Calculations on Y17Fe6SbO36 (P1) with r²SCANh yield an E_f of -3.26 eV atom⁻¹.
With DFT (r2SCAN), we obtain for magnesium zirconium trioxide (MgZrO3) (No. 148) an E_f of -3.36 eV atom⁻¹.
With DFT (r2SCAN), we obtain for Ni4Si4Ta3 (No. 71) an E_f of -0.60 eV atom⁻¹.
Calculations on Ge3La5Ru (No. 193) with DFT (r2SCAN) yield an E_f of -0.67 eV atom⁻¹.
Calculations on V2AsSe (P21/m) with DFT (PBEsol) yield an E_f of -0.61 eV atom⁻¹.
Calculations on strontium metaborate (SrB2O4) (No. 14) with hybrid DFT (HSE06) yield an E_f of -2.82 eV atom⁻¹.
With DFT (r2SCAN), we obtain for RbNaTiGeO5 (Aem2) an E_f of -2.32 eV atom⁻¹.
Calculations on n = 2 Ruddlesden–Popper O7Sr3Ti2 with DFT (r2SCAN) yield an E_f of -3.40 eV atom⁻¹.
Calculations on BaNO4PSi (No. 154) with r²SCAN+rVV10 yield an E_f of -2.57 eV atom⁻¹.
With DFT (PBEsol), we obtain for VW4Ge2Si (I4/mcm) an E_f of -0.15 eV atom⁻¹.
With r²SCANh, we obtain for AlMn2O8Sc3 (No. 212) an E_f of -3.25 eV atom⁻¹.
With DFT (r2SCAN), we obtain for CClTa2 (No. 166) an E_f of -0.89 eV atom⁻¹.
Calculations on TiVGe (P4/nmm) with DFT (r2SCAN) yield an E_f of -0.64 eV atom⁻¹.
Calculations on Al14Ba4TeZr4 (No. 164) with DFT (r2SCAN) yield an E_f of -0.52 eV atom⁻¹.
Calculations on beryllium difluoride (BeF2) (No. 166) with r²SCAN+rVV10 yield an E_f of -3.49 eV atom⁻¹. Experimentally, BeF2 (phase not stated) has a formation enthalpy of -1027 kJ/mol (298 K).
Calculations on BrInSn2Te2 (No. 63) with r²SCAN+rVV10 yield an E_f of -0.40 eV atom⁻¹.